DFT results

Crystal, Symmetry, Case, Functional, Remark, Formation energy [eV]
Ga6AlP5As2, Cm, "neutral As vacancy (site 1 of 2), 42-atom cell, from the pure elements", LDA, doubtful: it includes the strain energy of another functional's geometry, 3.63
Pd₄Rh, R3̄m, "neutral Va_Pd defect (next to 9 Pd and 3 Rh), Pd-rich case, periodic cell with 35 atoms", r²SCAN, -, 1.22
RbScSe2O6, P63mc, "neutral O vacancy (3-fold site), 40-atom cell, from the pure elements", LDA, doubtful: it includes the strain energy of another functional's geometry, 3.23
S₃SeSnZr, Cm, "neutral Va_Se defect, 36-atom supercell, referenced to the pure elements", MACE-MPA-0+D3(BJ) (machine-learned potential), -, 1.23
Au₂Mn, Pnma, "neutral Heᵢ defect, Au-rich case, periodic cell with 24 atoms", r²SCAN, -, 2.95
HfN₃Sc₂, P3̄m1, "neutral Cᵢ defect, 24-atom supercell, referenced to the pure elements", HSE, doubtful: it includes the strain energy of another functional's geometry, 5.26
ordered In₀.₆₂₅Ga₀.₃₇₅As, P3m1, "neutral Va_As defect (next to 4 In), 32-atom supercell, referenced to the pure elements", LDA, doubtful: it includes the strain energy of another functional's geometry, 2.31
BaH₄O₃, Pmc2₁, "neutral Oᵢ defect, 32-atom supercell, referenced to the pure elements", r²SCAN, -, 1.01
Cd₇HgS₇Se, R3m, "neutral Va_S defect (site 1 of 7), 48-atom supercell, referenced to the pure elements", LDA, doubtful: it includes the strain energy of another functional's geometry, 3.20
PdRh₂Y₅, Fmmm, "neutral Pd_Rh defect, 32-atom supercell, referenced to the pure elements", PET-OMat-S (machine-learned potential), -, 0.10
Ir₅Rh₃, Cmmm, "neutral Va_Rh defect (next to 8 Ir and 4 Rh), Ir-rich case, periodic cell with 32 atoms", r²SCAN, -, 1.72
Cl₂Cs₂I₂Sn, I4/mmm, "neutral Sn_I defect, 35-atom supercell, referenced to the pure elements", MACE-MPA-0 (machine-learned potential), -, 3.84
In3AlP2Sb2, Fmm2, "neutral In-on-Al antisite, 32-atom cell, from the pure elements", r²SCAN-L, doubtful: it includes the strain energy of another functional's geometry, 0.49
Ge8S3Se4Te, Pm, "neutral Se-on-S antisite (site 3 of 3), 32-atom cell, from the pure elements", rVV10, -, 0.29
Bi₃OSe₃, P6₃/m, "neutral Bi_Se defect, 28-atom supercell, referenced to the pure elements", r²SCAN+SOC, doubtful: it includes the strain energy of another functional's geometry, 1.13
Ga₃La₂Pt₄Si, C222, "neutral Va_Ga defect (5-fold site), 30-atom supercell, referenced to the pure elements", SCAN+rVV10, doubtful: it includes the strain energy of another functional's geometry, 2.61
Mg₃Zr, P4/mmm, "neutral Hᵢ defect, Zr-rich case, periodic cell with 32 atoms", vdW-DF-C09, doubtful: it includes the strain energy of another functional's geometry, -0.87
MgRa₂Sb₂, Ibam, "neutral Va_Sb defect, 30-atom supercell, referenced to the pure elements", TPSS, doubtful: it includes the strain energy of another functional's geometry, 3.27
HgSSe₂Zn₂, Pm, "neutral Oᵢ defect, 24-atom supercell, referenced to the pure elements", TM, doubtful: it includes the strain energy of another functional's geometry, -0.36
CuTi₂W, P4/mmm, "neutral Oᵢ defect, 32-atom supercell, referenced to the pure elements", HSE, doubtful: it includes the strain energy of another functional's geometry, -3.65
CCoLa₂Mg, P4/mmm, "neutral Cᵢ defect, 30-atom supercell, referenced to the pure elements", PET-OMat-S (machine-learned potential), -, -0.32
Mg₃Pt₁₂W, P4/mmm, "neutral Va_Pt defect (site 2 of 5), 32-atom supercell, referenced to the pure elements", HSE, doubtful: it includes the strain energy of another functional's geometry, 1.87
Ag₈Ga₄Sr, C2/m, "neutral Va_Ga defect, 26-atom supercell, referenced to the pure elements", HSE, doubtful: it includes the strain energy of another functional's geometry, 0.83
Al₉Cu₂Ir, P4/mmm, "neutral Al_Cu defect, 48-atom supercell, referenced to the pure elements", HSE, doubtful: it includes the strain energy of another functional's geometry, 0.24
CrF₆Mg, P312, "neutral Va_F defect, 24-atom supercell, referenced to the pure elements", r²SCAN+rVV10, doubtful: it includes the strain energy of another functional's geometry, 2.99
Pd2InO4, I41/a, "neutral Pd vacancy, 28-atom cell, from the pure elements", PET-OMAD-S (machine-learned potential), -, 3.79
Cu₂PtRh, P4/mmm, "neutral Va_Rh defect, 32-atom supercell, referenced to the pure elements", GGA-PBEsol, -, 0.88
Ge₂PdPt₃, Pmc2₁, "neutral Va_Pt defect (site 3 of 3), 24-atom supercell, referenced to the pure elements", PET-MAD-S 1.6 (machine-learned potential), doubtful: it relaxed to a cell whose proportions differ from the given one's by over 8%, 0.53
Y8Ru, P-62m, "neutral Y vacancy (14-fold site), 27-atom cell, Y-rich", r²SCAN+D3(BJ)-ATM+SOC, doubtful: it includes the strain energy of another functional's geometry, 2.71
Co₃Ir₃MoW, P6̄m2, "neutral Va_Co defect, 24-atom supercell, referenced to the pure elements", r²SCAN, doubtful, 1.85
Cu₂SbTi, P4/mmm, "neutral Ti_Sb defect, 32-atom supercell, referenced to the pure elements", r²SCAN, -, 1.17
S₃Se₅TaW₃, Pm, "neutral Se_S defect (site 1 of 3), 24-atom supercell, referenced to the pure elements", LDA, doubtful: it includes the strain energy of another functional's geometry, 0.74